Simulation summary

At the PBEsol level, the band of the Mo-O stretch of O bonded to Mo (one mode per cell) at the reacting site after the step O-MoOCl3* + NH3 → O-MoOCl2(NH2)* + HCl (earlier: MoOCl4 binds at O-H and loses Cl as HCl) on OH-terminated α-cristobalite SiO2(101) with 4.9 single Si-OH groups per nm² (computational cell 1.6 nm² in area) (remark: not checked against measurements; the product may have lower forms; rough, from few k-points) shows a total in-plane IR intensity per cell (both components added) of 130 km/mol.

According to r2SCAN+rVV10, WF6 on GaN(10-10) with full OH coverage of the top Ga atoms and full H coverage of the top N atoms (one per atom) (coverage 1.01 per nm², reacted: WOF6 (with O from the surface, on Ga)) (remark: not checked against measurements; other products may be lower) has a ΔE_ads, reactive, from the gas phase (exothermic < 0) of -1.51 eV.

According to HSE06, a sulfur-on-oxygen substitution next to a tantalum-on-hafnium substitution (SO–TaHf) in monoclinic HfO2 (ground-state structure at each charge state q) (remark: the supercell may bias an open shell's anisotropy; not checked against measurements) has a formation energy sensitivity to equibiaxial tensile strain in the (001) plane for the defect with charge 0, ∂E_form/∂ε of -244 meV/% and a formation energy change per unit tensile strain under [100] uniaxial stress, defect charge 0 of -18 meV/%.

According to r2SCAN+rVV10 on r2SCAN geometries, one impact of a neutral 25 eV H atom on rearranged amorphous Al2O3 with F (normal incidence, aimed 0.1 Å from the highest Al atom, on a line passing 0.84 Å from an F 1.3 Å above the top and 0.10 Å from an Al at the top, slab at 0 K, at the moment of greatest force on the projectile) (remark: not checked against measurements; one trajectory, not a mean; a learned potential made the glass) has a relative potential energy (reference: substrate at rest, projectile far from the surface) of 21.25 eV.

According to LAK on r2SCAN geometries, an In atom (bonded to 7 O; 3.99 Å from the defect) at interstitial H (charge -1; as H on metal; nearest metals In at 1.8 Å, In at 1.8 Å, Ga at 3.0 Å, Ga at 3.1 Å and In at 3.3 Å) in amorphous In-Ga oxide (In:Ga = 2:1) (remark: such values missed their lab check, which had only other elements; a learned potential made the glass; usually not the lowest form at this charge) has a ¹¹⁵In NQCC (C_Q) of -144 MHz.